{"compound": "Zr6TiTe2", "space_group": "P-62m, no. 189", "system": "on the lattice of Zr6FeTe2", "method": "PBEsol", "mean distance to the closest neighbouring atom [angstrom]": 2.805, "mean Ti-site bond distance (CN = 6) [angstrom]": 2.629}
{"compound": "Hf2Co12P7", "space_group": "P-6, no. 174", "system": "spins ferromagnetic", "method": "LAK", "total magnetic moment per atom [μB/atom]": 0.52}
{"compound": "Au4InBi", "space_group": "R3, no. 146", "system": "-4.5% biaxial strain in the (0001) plane", "method": "PET-OMat-S+D3(BJ) (machine-learned potential)", "atomic volume [Å³ per atom]": 19.8}
{"compound": "Ti2SnO6", "space_group": "C222, no. 21", "method": "GW (G0W0 from PBEsol)", "computed Eg (direct) [eV]": 5.574}
{"compound": "tetragonal perovskite PbTiO3", "system": "+1.6% uniaxial strain along [001], other dimensions held", "method": "HSE06", "computed Eg (direct) [eV]": 3.893}
{"compound": "ordered Cd0.5Zn0.5Sn2O5", "space_group": "Amm2, no. 38", "method": "PBEsol", "E_f [eV atom⁻¹]": -1.58}
{"compound": "V2NbTa2C5", "space_group": "Cm, no. 8", "method": "PET-MAD-S 1.6 (machine-learned potential)", "E_f [eV atom⁻¹]": -0.65}
{"compound": "CdZn5S5Se", "space_group": "P3m1, no. 156", "method": "PBE", "bulk modulus B0 [GPa]": 64}